{"compound": "VPO5", "space_group": "P4/nmm", "system": "started as P4/n", "method": "r²SCAN", "elastic stiffness coefficient c33 [GPa]": 35.43, "elastic stiffness coefficient c44 [GPa]": 23.84, "total-energy difference E − E_P4/nmm [meV atom⁻¹]": 0.00, "Poisson's ratio ν_H in the Hill approximation": 0.231, "v_L (polycrystal) [km/s]": 6.231, "polycrystalline transverse sound velocity [km/s]": 3.685}
{"compound": "NiAs-type BaO", "space_group": "P6_3/mmc", "system": "on the lattice of RaO", "method": "GGA-PBEsol", "hole effective mass (harmonic mean over directions) [m_0]": 0.829, "median energy of optical excitations [eV]": 6.778}